Computed values

Q: What does HSE06-D3(BJ)//r²SCAN+rVV10 give for the reaction Sn* + F* + Hdmae(g) → Sn(dmae)* + HF(g) (dmae = 2-dimethylaminoethoxide) at a top Sn atom (originally bonded to 5 O and 1 F) on fluorinated rutile SnO2(110) surface with F coverage of 9.3 nm⁻² (A = 1.29 nm² per surface cell) (remark: not checked against measurements; a ligand is more a radical than an anion; a state may be metastable; its electronic state is in doubt; sensitive to the slab's thickness)?
A: The reaction energy of the ligand's uptake is -0.50 eV.

Q: What does HSE06 (partly with r²SCAN force constants) + T-matrix and Boltzmann transport give for Cl on C's site in 4H-SiC (P63mc) (4H polytype, hexagonal (h) C site, neutral, 1 unpaired electron, 1e20 defects/cm³) (remark: the same calculation in r2SCAN missed its lab check; leaves out scattering by the defect's spin or reorientation; from a small supercell, whose images affect the defect strongly)?
A: The mean phonon-defect scattering rate τ⁻¹ at 2 THz from the force-constant perturbation V_K alone is 0.14 ns⁻¹, the mean phonon-defect scattering rate τ⁻¹ at 3 THz from the force-constant perturbation V_K alone is 0.88 ns⁻¹, the mean phonon-defect scattering rate τ⁻¹ at 4 THz from the force-constant perturbation V_K alone is 3.7 ns⁻¹, the mean phonon-defect scattering rate τ⁻¹ at 6 THz from the force-constant perturbation V_K alone is 39 ns⁻¹, the mean phonon-defect scattering rate τ⁻¹ at 8 THz from the force-constant perturbation V_K alone is 150 ns⁻¹ and the mean phonon-defect scattering rate τ⁻¹ at 12 THz from the force-constant perturbation V_K alone is 120 ns⁻¹.

Q: What does HSE06 on r²SCAN geometries give for an H on metal at interstitial H (charge -1) in amorphous multicomponent oxide with In, Ga and Zn cations in a mole ratio of 1:2:1 (remark: such values missed their lab check, which had only other elements; a learned potential made the glass; most sites include a lasting rearrangement of the glass; most sites probably have a lower form)?
A: The ⟨abs(C_Q)⟩ of ²H over 3 sites bonded to 1 In is 0.059 MHz and the mean abs(C_Q) of ²H over 3 sites coordinated by 1 In and 1 Ga is 0.080 MHz.

Q: What does HSE06+D3(BJ) give for a dangling bond on an O atom bonded to two Hf, near the interface between amorphous HfO2 and 1L MoS2 (1.5 angstroms inside the HfO2 (amorphous) from interface 2) (remark: one site in one model; a metastable level; this method missed its lab check)?
A: The ε(+1/0) − E_VBM (monolayer MoS2) is 0.59 eV and the ε(0/-1) − E_VBM (monolayer MoS2) is 0.50 eV.

Task: estimate the rev-vdW-DF2 result for an adatom of oxygen on the PtSi(011) surface terminated by silicon atoms (b < a < c setting, O coverage 1.3 nm⁻², lowest-energy site) (remark: this method missed its lab check on pure metals; metastable, as a structure with a displaced host atom lies lower).
Answer: energy change on adsorbing one oxygen atom from gaseous H2O, leaving H2 in the gas phase (negative if energy is released) -0.33 eV

Q: What does harmonic transition-state theory on optB88-vdW//rev-vdW-DF2 give for (CH3)2NNH2* → N(CH3)2* + NH2* over Ir(111) precovered with acetylacetonate at 3.1 nm⁻² (1.61 nm² cell, acac: acetylacetonate) (remark: the same calculation in rev-vdW-DF2 missed its lab check on clean surfaces' barriers; the layer has a lower arrangement that the search missed; the layer rearranges into a higher form than its reference, and a lower one may exist; the search may have missed a lower arrangement of the layer; any barrier to entering the layer is left out; may be too fast, as any rise to the separated fragments isn't counted)?
A: The log10 of the reactive sticking probability at 300 °C, assuming no blocking by the layer is -4.8.

Task: estimate the transition-state theory with Eckart tunneling on ωB97M-V//ωB97X-D3(BJ) result for the gas-phase reaction Hf(MeCp)2(CH3)2 + SiH3OSiOSiH3 → Hf(Si(CH3)(OSiH3)2)(MeCp)2(CH3) (second reactant: a molecular model of a twofold Si, which is a silylene; surface modeled: silica) (remark: not checked against measurements; overstated, as the saddle lies below the reactants).
Answer: log10 of the ratio of reaction rate to collision rate at 100 °C in the high-pressure limit -4.5, log10 of the ratio of reaction rate to collision rate at 200 °C in the high-pressure limit -5.1, log10 of the ratio of reaction rate to collision rate at 300 °C in the high-pressure limit -5.5 and log10 of the ratio of reaction rate to collision rate at 400 °C in the high-pressure limit -5.7

Task: estimate the PBEsol on rescaled r²SCAN geometries result for cleavage fracture on a (111) plane decorated with Ru_Cu substitutional defects in cubic Cu (Fm-3m) (Ru areal density 6.03 nm⁻², i.e. 1 per 3 in-plane primitive cells, uncharged cell, interlayer spacing 2.06 Å at the cut) (remark: not checked against measurements; may be of another magnetic state).
Answer: change in work of separation per Ru solute atom vs. the undoped crystal, without surface relaxation 0.26 eV, maximum traction under rigid separation (estimated at the r2SCAN peak-traction opening) 26.5 GPa and peak traction change Δσ_max/σ_max,0 relative to the pure crystal (estimated at the r²SCAN peak opening) 11.9 %

Q: What does r²SCAN+rVV10 give for m-HfO2 (space group P21/c) with substitutional La at 6.25% of cation sites and H at 3.12% of anion sites (stress-free, Hf30La2O62H2 SQS supercell, one configuration) (remark: not checked against measurements)?
A: The pseudocubic short-axis length is 5.120 Å, the middle pseudocubic lattice parameter is 5.215 Å and the longest pseudocubic lattice parameter is 5.271 Å.

Q: What does HSE06 on r²SCAN geometries give for a Ga atom (neighbours O at 1.81, 1.83, 1.90 and 1.93 Å; nearest metal Ga at 2.74 Å; 2.48 Å from the defect) at interstitial H (charge +1; as a hydroxyl; nearest metals Ga at 2.5 Å, Ga at 2.5 Å, Ga at 2.8 Å, Zn at 3.1 Å and Zn at 3.3 Å) in amorphous gallium-zinc oxide (5:1 Ga:Zn) (remark: such values missed their lab check; a learned potential made the glass)?
A: The ⁷¹Ga quadrupole coupling C_Q (eQV_zz/h) is -29.5 MHz and the EFG tensor asymmetry is 0.60.

Q: What does r²SCAN+rVV10 give for a free-standing (101) slab of monoclinic (P21/c) Hf0.5Zr0.5O2 with 8 cation layers (alternating Hf and Zr planes, 3 H2O adsorbed per 41 Å² cell on each surface) (remark: not checked against measurements)?
A: The cation Bader charge averaged over cation layer 1 on both sides (layer 1 = outermost) is 2.66 e, the cation Bader charge averaged over cation layer 2 on both sides (layer 1 = outermost) is 2.67 e, the cation Bader charge averaged over cation layer 3 on both sides (layer 1 = outermost) is 2.66 e and the cation Bader charge averaged over cation layer 4 on both sides (layer 1 = outermost) is 2.67 e.

Task: estimate the HSE06 on r²SCAN geometries result for a Ga atom (bonded to 4 O; 3.05 Å from the defect) at an O vacancy (charge +2; the missing O was bonded to 1 Ga and 3 Zn; nearest metals Zn at 2.5 Å, Zn at 2.7 Å, Zn at 2.8 Å, Zn at 2.9 Å and Ga at 3.0 Å) in amorphous gallium-zinc oxide (1:2 Ga:Zn) (remark: such values missed their lab check; a learned potential made the glass; includes a lasting rearrangement of the glass).
Answer: ⁷¹Ga quadrupole coupling C_Q (eQV_zz/h) 18.7 MHz

Task: estimate the RPBE + defect scattering theory result for interstitial O next to a vacancy of Si in CaSi2 (R-3m) (vacancy on the 6c Si site whose nearest neighbor is Si at 2.38 Å) (remark: not checked against measurements).
Answer: average residual resistivity per at.% over crystal directions, dilute limit 92.4 μΩ cm per at.%

Task: estimate the optB88-vdW//rev-vdW-DF2 result for Rh(hfac)(CO)2 adsorbed on Rh(211) precovered with 5.6 NH per nm² (1.78 nm² cell, hfac: hexafluoroacetylacetonate) (remark: the same calculation in rev-vdW-DF2 missed its lab check on clean surfaces).
Answer: adsorption energy E_ads (negative = bound) -2.64 eV

Q: What does r2SCAN give for an In atom (with a share of the trapped electrons; neighbours O at 2.13, 2.14 and 2.24 Å; nearest metal In at 2.78 Å; 1.3 Å from the defect) at an O vacancy with one H 2.3 Å away (charge -1; as H on metal; the missing O was bonded to 3 In; the metals nearest to the vacant site are In at 1.3 Å, In at 2.0 Å, In at 2.5 Å, In at 3.7 Å and In at 3.8 Å) in amorphous indium-gallium oxide (3:1 In:Ga) (remark: a learned potential made the glass; the structure isn't a minimum in HSE06; it may ionize in a larger cell; metals trap two of the electrons, and in HSE06 such forms are almost never as stable as charge +1)?
A: The defect-induced increase in the s-electron population of the atom's sphere is 0.16.

Task: estimate the r²SCAN+rVV10 result for an initially bare α-Al2O3(1-102) slab carrying 0.8 adsorbed HF per nm² (A = 1.22 nm² per surface cell).
Answer: mean net atomic charge (Bader) of added F with 1 Al neighbours -0.88 e and d(F-Al), mean for added F bonded to 1 Al 1.721 Å

Q: What does PBE0-D3(BJ) on r²SCAN+rVV10 geometries give for the reaction Hf-O + H2S → Hf-SH + H-O of one molecule with one Hf-O bond in HfO2 in non-crystalline form (lowest value found among bonds of this type) (remark: barely checked against measurements; a learned potential made the glass; probably about 0.2 eV too low, to judge by coupled cluster on molecules; the search is unsure in glasses with a metal; the molecule may have easier ways to react; the attacked bond doesn't fully break; a higher saddle may lie on the way)?
A: The TS energy (relative to the isolated molecule and bare glass) is 1.03 eV.

Q: What does r²SCAN+rVV10 give for the reaction Al-N + CH3OH → Al-OCH3 + H-N of one molecule with one Al-N bond in AlN in non-crystalline form (at one 1.9 Å bond picked for a low transition state, with the attacked Al bonded to 4 N, and the leaving N to 5 Al at angles of 85°, 96°, 104° and 133° to the bond, before the molecule comes) (remark: a learned potential made the glass)?
A: The partial charge of the attacked aluminum from Bader analysis is 2.41 e and the AIM charge on the departing nitrogen atom is -2.46 e.

Task: estimate the rev-vdW-DF2 result for CH2C(C)CH on the Al/Cu-terminated η2-CuAl(001) surface, with a the longest and b the shortest cell axis.
Answer: total net Bader charge summed over the adsorbate atoms -2.55 e, adsorbate-induced work function change, one adsorbate per 1.23 nm² 0.32 eV and upper end of the adsorbate's harmonic vibrational spectrum 3042 cm-1

Q: What does HSE06 give for a C_O center in hexagonal La2O3 (spin magnetic moments of 1 and 0 μB in charge states +5 and +4, respectively, metastable in charge state +5) (remark: it has rearranged away from the named sites; one charge is never the lowest (negative U); an unsure charge correction; the host also self-traps holes; such energies were too low in their lab check)?
A: The vertical photoionization energy for hole emission from charge state +5 is 2.16 eV.

Task: estimate the PBEsol on rescaled r²SCAN geometries result for a freestanding 0.83-nm-thick (101)-oriented thin film of orthorhombic IrSi (Pnma) (12-atomic-layer slab, both surfaces Ir-terminated, unrelaxed spacing of 0.21 Å to the subsurface Si layer, T = 300 K, transport along [010]) (remark: not checked against measurements; functionals differ widely on its moments).
Answer: ballistic conductance per width G/W at -0.2 eV relative to the Fermi level 6.26 G₀/nm, ballistic conductance per width G/W at -0.1 eV relative to the Fermi level 7.35 G₀/nm, ballistic conductance per width G/W at +0.1 eV relative to the Fermi level 8.10 G₀/nm and ballistic conductance per width G/W at +0.2 eV relative to the Fermi level 8.34 G₀/nm

Q: What does ωB97X-D3(BJ) give for gaseous dmae⁺ (singlet, rearranged, cation of: 2-dimethylaminoethoxyl radical)?
A: The q_Hirshfeld(O) is -0.18 e.

Q: What does rev-vdW-DF2//r²SCAN+rVV10 give for the reaction NH2* + N2H4 → NHNH2* + NH3 (surface group's replacement) on amorphous Si2N2O with 1.7 NH2, 3.4 OH and 3.4 NH per nm² (lateral cell size 1.18 nm²) (remark: not checked against measurements; one patch of a glass that a learned potential made)?
A: The ΔE_ads of the pre-reaction complex (negative when bound) is -0.92 eV and the reaction energy ΔE at the best site sampled, with reactants and products at infinite separation is -0.37 eV.

Q: What does HSE06 give for the (Si_C + Al_C) complex in diamond (C) (lowest-energy structure taken separately for each charge)?
A: The relaxation volume for q = +1, E_F at the VBM is 15.1 Å^3, the relaxation volume for q = +1, E_F at the CBM is 15.9 Å^3, the ∂E^f/∂ε_biax, (001) plane, tensile ε > 0, q = +1, E_F = VBM is -779 meV/%, the strain sensitivity of the defect formation energy under [110] uniaxial tensile stress, signed minimum over orientations (q = +1, Fermi level at VBM) is -537 meV/% and the maximum strain derivative of the defect formation energy over orientations, uniaxial tension along [110], charge state +1, Fermi level at the VBM is -234 meV/%.

Task: estimate the transition-state theory on rev-vdW-DF2 on r²SCAN+rVV10 geometries result for one NH3 molecule in GeS2 in non-crystalline form (remark: not checked against measurements; a learned potential made the glass; may hold only below about 10^-7 Pa; uncertain by an order of magnitude or more; a real film may be far more permeable; in some cells one of the path's saddles is unconfirmed, so the barrier may be too low, or a lower path may be missing, or the barrier is only a lower bound for its path, or the top is approximate, as no saddle converged).
Answer: lg P at 25 °C (permeability P in mol/(m·s·Pa), dilute permeant, median over 5 cells) -15.6

Q: What does r2SCAN give for an O atom (bonded to 3 In and 1 Zn; 3.06 Å from the defect) at an O vacancy with one H 2.2 Å away (charge -1; as H on metal; the missing O was bonded to 2 In and 2 Ga; the metals nearest to the vacant site are In at 1.5 Å, Zn at 1.7 Å, In at 2.3 Å, Ga at 2.8 Å and Ga at 3.7 Å) in amorphous In-Ga-Zn oxide (In:Ga:Zn = 4:2:3) (remark: such values missed their lab check; a learned potential made the glass; metals trap two of the electrons, and in HSE06 such forms are almost never as stable as charge +1)?
A: The ¹⁷O quadrupole coupling C_Q (eQV_zz/h) is 2.02 MHz and the EFG tensor asymmetry is 0.49.

Q: What does HSE06 (relaxed in HSE06) give for N on O's site in amorphous In-Ga oxide (In:Ga = 1:5) (at an O site originally bonded to Ga at 1.84 Å, Ga at 1.91 Å, Ga at 1.95 Å, Fermi level at the conduction band minimum, against ½N2 and ½O2) (remark: a learned potential made the glass; not checked against measurements, and a related check on crystals missed; one site in one model)?
A: The charged-state formation energy (q = +1) is 5.87 eV, the charged-state formation energy (q = 0) is 4.49 eV and the charged-state formation energy (q = -1) is 3.15 eV.

Q: What does PBEsol on HSE06 geometries give for the (V_O + Mg_Zr) complex in monoclinic ZrO2 (charge +1, spin 1/2, on the O site with 3 Zr at a mean 2.09 Å, about C1 symmetry, nucleus: Zr with 7 O at 2.04 to 2.28 Å, 4.64 Å from the atom with the most spin) (remark: this charge is never the stable one)?
A: The ⁹¹Zr nuclear quadrupole coupling constant (NQCC) is -24.3 MHz and the N↑ − N↓ in the atom's Voronoi cell is 0.002 electrons.

Q: What does r2SCAN give for vacancy-assisted Au migration in hexagonal TiB2 (P6/mmm) (Ti sublattice, paired with V_Ti, rich limits at the elemental references or the onset of spontaneous vacancy formation, other compounds not considered) (remark: this method missed its lab check; may not be converged with the cell's size; an upper bound; diffusion in real samples may be far faster)?
A: The activation energy of diffusion with equilibrium vacancies, Ti-rich is 9.89 eV and the activation energy of diffusion with equilibrium vacancies, B-rich is 6.52 eV.

Task: estimate the BEEF-vdW + harmonic transition-state theory on rescaled rev-vdW-DF2 geometries and vibrations result for inward diffusion of S at the Al-terminated γ-TiAl(110) surface (indices of the four-atom cell, 1.5 S atoms/nm², from its most stable site up to 2.15 Å deep to that 2.15 to 5 Å deep) (remark: not checked against measurements; metastable, as a structure with a displaced host atom lies lower).
Answer: base-10 logarithm of the rate constant in s⁻¹ at 200 °C -11.4, base-10 logarithm of the rate constant in s⁻¹ at 300 °C -7.1 and base-10 logarithm of the rate constant in s⁻¹ at 400 °C -4.1

Q: What does PBEsol on HSE06 geometries give for the (Na_Mg + Na_Mg) complex in MgO (charge -1, spin 1/2, about C2v symmetry, nucleus: Na with 6 O at 2.21 to 2.30 Å, part of the defect, 2.3 Å from the atom with the most spin, mean of 2 alike) (remark: HSE06, which gave the structure, may spread the hole too far)?
A: The ²³Na quadrupolar coupling constant C_Q is 1.73 MHz and the N↑ − N↓ in the atom's Voronoi cell is 0.002 electrons.

Task: estimate the r²SCAN+rVV10 result for the etch step (*Ge)(*GeH)2Ge(OH) + HF(g) → (*GeH)2GeF(OH) + *GeH (HF breaking the Ge-Ge back bond) on Ge(110), with one H on each top Ge atom (1.36 nm² cell).
Answer: length of the newly formed Ge–F bond in the product 1.77 Å and length of the newly formed Ge–H bond in the product 1.54 Å